At the PBE level, a substitutional arsenic impurity at the germanium site in Zr2Ge2PCl (No. 99) (on 1 of 8 sublattice sites) shows a ΔE_sub of 0.00 eV.
According to PBE, the (110) Co2PtPd surface (No. 47) (slab thickness = 6.5 Å) has a mean density of states in a window of roughly ±0.2 eV centred on EF of 1.153 states/eV per atom, a spin polarization near EF of -73.33 % and a largest local spin magnetic moment μ_spin of 2.027 Bohr magnetons.